Calculated properties

With HSE06@PBE, we obtain for a NaSb(001) slab [P21/c] (16.4 Å film) an IP of 3.72 eV.
Calculations on Sn substituting for Sb in SrPtSb [P-6m2] (under +0.75% of biaxial strain in the (0001) plane (on the ordered crystal's own axes), 25% Sn) with DFT-PBEsol yield a DOS within ~0.4 eV of E_F of 0.499 states/eV per atom.
With RPBE, we obtain for a film, in (100) orientation, of CsNa2BO3 (about 9 Å thick) an IP of 3.81 eV.
With DFT-PBEsol, we obtain for HfZr2N4 [Imma] a conduction-band effective mass of 0.24 m_0.
With DFT-PBEsol, we obtain for the (0001) surface of alpha-quartz GeO2 [P3221] (5.7 Å film) a specific surface energy of 1.77 J/m^2.
With HSE03, we obtain for InGa2Al3P6 [P31m] (remark: doubtful: it includes the strain energy of another functional's geometry) a mixing enthalpy with respect to P3m1 InAlP2 and P3m1 GaAlP2 of -4.050 meV/atom.
With DFT-PBE, we obtain for the (11-20) surface of TaCrC2 [P-6m2] (3.6 Å film) (remark: doubtful) a DOS within ~0.2 eV of E_F of 1.065 states/eV per atom.
With HSE06@PBE, we obtain for N replacing O (site 2 of 3) in thortveitite-type indium disilicate (4.76% N) a calculated electronic gap between occupied and empty levels of 2.453 eV, a net spin magnetic moment per cell of 1 Bohr magnetons and a maximum local spin moment of 0.265 Bohr magnetons.
With EAM (force field), we obtain for a Ta2W2Mo(110) slab [I4mm] (4.6 Å film) a specific surface energy of 2.19 J/m^2.
With MACE-MPA-0 (machine-learned potential), we obtain for V2MnFe [P4/mmm] (remark: without LO-TO splitting) a highest optical phonon frequency at Γ of 317 cm-1.
Calculations on an alpha-tellurium dioxide(001) slab (9.3 Å film) with DFT-PBEsol yield an IP of 5.30 eV.
Calculations on a GeSi5(010) slab [Imm2] (11.6 Å film, hydrogen-capped) with DFT-PBEsol yield a calculated direct gap E_g,dir of 0.834 eV.
With DFT-PBE, we obtain for As replacing S (next to 3 Cd and 1 Mg) in MgCdS2 [R3m] (1 in 14) a net spin magnetic moment per cell of 0.998 Bohr magnetons and a maximum local spin moment of 0.233 Bohr magnetons.
Calculations on a sheet of BaPbSn2F8 [C2/m] (2 layers) with DFT (LDA) yield an IP of 6.17 eV.
Calculations on CuBiOTe [P4/nmm] with DFT (LDA) (remark: doubtful) yield a DOS within ~0.2 eV of E_F of 0.105 states/eV per atom.
Calculations on the (11-20) surface of CuCrS2 [R3m] (6.9 Å film) with DFT-PBE (remark: doubtful: it includes the strain energy of another functional's geometry) yield a specific surface energy of 0.65 J/m^2.